Calculated properties

Calculations on an O atom (bonded to 4 In; 3.51 Å from the defect) at interstitial H (charge -1; as a hydroxyl; nearest metals Ga at 2.2 Å, Zn at 2.4 Å, Ga at 2.4 Å, In at 2.9 Å and Ga at 3.0 Å) in amorphous InGaZnO4 with DFT-r2SCAN (remark: not checked against measurements; a learned potential made the glass; metals trap two of the electrons, and in HSE06 such forms are almost never as stable as charge +1; includes a lasting rearrangement of the glass; without the cell's charged background, about 0.2 eV higher per unit of positive charge; with the core hole its sign may differ) yield an initial-state O 1s core-level binding energy shift relative to the O average in the defect-free film of 0.39 eV and an O 1s binding energy shift in the initial-state approximation, relative to the same atom without the defect of -0.02 eV.

With transition-state theory on rev-vdW-DF2//r2SCAN+rVV10, we obtain for the reaction N-H* + Ru(tmm)(CO)3 → N-Ru(CO)3(tmm·H)* (Ru(tmm)(CO)3 = tricarbonyl(trimethylenemethane)ruthenium) at a full inhibitor layer of benzotriazole (bound by benzotriazole + NH2* → C6H4N3* + NH3; 3.4 per nm²) on a-Si$_{3}$N$_{4}$ slab terminated by NH$_{2}$ (4.3 nm⁻²) and NH (4.3 nm⁻²) (at a gas pressure of 10 Pa, in a 1.16 nm² simulation cell) (remark: not checked against measurements; a higher saddle may lie on the way; from a constrained structure, not a true saddle; its edge-sharing tetrahedra may be unusually reactive; one patch of a glass that a learned potential made; the slab has a lower form; the true top may be higher; with estimated vibrations) an Arrhenius activation energy of the reaction from the adsorbed state at 250 °C of 2.97 eV, a log10 of the surface reaction rate constant relative to the adsorbed state, k in s⁻¹, T = 250 °C of -15.4, a log10 of the back-reaction rate constant in s⁻¹ at 250 °C of 7.4 and a base-10 logarithm of the per-site forward rate in s⁻¹ at 250 °C, assuming no reverse reaction of -25.0.

Calculations on the initial uptake of tricarbonyl(trimethylenemethane)ruthenium after the inhibitor bis(dimethylamino)dimethylsilane (100 Pa; a layer with a one-molecule gap in each cell wherever it stays, which leaves SiOCH with none) on bare Ru(0001) against SiOCH (modelled by methylated amorphous SiO$_{2}$ with 2.8 Si-CH$_{3}$ and 1.4 OH per nm²) (precursor partial pressure 10 Pa) with transition-state theory on optB88-vdW//r2SCAN+rVV10 (no better than guessing on published processes) (remark: r2SCAN+rVV10 missed its lab check on sticking probabilities; first steps on ideal surfaces, not a film's selectivity; one patch of a glass that a learned potential made; the slab may have a lower form; this approach missed its lab check on selectivity; uptake on Ru(0001) may be too high; uptake on SiOCH may be too low) yield an orders of magnitude by which uptake on Ru(0001) is faster than on SiOCH at 150 °C of 8.2.

Calculations on B2 PdBe (space group Pm-3m) with TASK (remark: not checked against measurements; the lattice has imaginary phonons at 295 K in one or more functionals) yield a product of bulk resistivity and electron mean free path, ρ₀λ, for constant mean free path of 7.64 ×10⁻¹⁶ Ω m².

With r2SCAN+rVV10//rev-vdW-DF2, we obtain for the reaction SiH3Cl* → SiH3* + Cl* on Mo(110) (remark: the same calculation in rev-vdW-DF2 missed its lab check; it probably has a faster way to split; the saddle is mainly another motion than the bond's breaking) an E$_{a}$ from the adsorbed reactant of 0.42 eV and an E$_{TS}$ relative to the gas-phase reactant of -2.42 eV.

Calculations on the reaction SiFCH3* → CH3* + SiF* on Ru(0001) with RPBE//rev-vdW-DF2 (remark: not checked against measurements) yield an energy change of the surface reaction, each species adsorbed on its own of -0.16 eV.

Calculations on initially bare bixbyite Y2O3(111), after adsorbing 3.1 HCl per nm² (1.94 nm² cell) with r2SCAN+rVV10 (remark: a rebuilt layer, which a real surface needn't reach) yield a mean Bader charge of added Cl bonded to 3 Y of -0.80 e and a ⟨d(Cl–Y)⟩ for added Cl bonded to 3 Y of 2.884 Å.

With DFT-r2SCAN, we obtain for α-MgPd3 (space group I4/mmm) (r2SCAN structure) an a-axis ρ₀λ figure of merit in the constant-mean-free-path approximation of 11.1 ×10⁻¹⁶ Ω m², a product of bulk resistivity and electron mean free path for current along c, with constant mean free path of 20.3 ×10⁻¹⁶ Ω m² and a resistivity-mean free path product ρλ in the constant-λ approximation (from the orientationally averaged conductivity) of 13.1 ×10⁻¹⁶ Ω m².